Computed values

formula; space group; case; functional; remark; result
SrCa3O4; Pm-3m, no. 221; lithium incorporated on the calcium sublattice; r²SCAN with HSE06 band edges; further charges may be stable; "ZPL of the conduction-band-to-defect transition (initial charge state 0) 4.25 eV; d_FC (electron capture, initial charge state 0) 0.83 eV; avg. phonon energy (e⁻ capture at q = 0) 50 meV; HR factor S, lower limit (e⁻ capture, charge state 0) 16.8; classical barrier for electron capture by multiphonon emission at a center of charge 0 3.51 eV; emission peak energy for radiative electron capture in charge state 0 3.42 eV"
MgCdO2; R-3m, no. 166; cadmium vacancy; HSE06; further charges may be stable; "(2+/2−) thermodynamic transition level above the valence band edge 0.68 eV; (2+/2−) thermodynamic transition level below the conduction band edge 2.25 eV"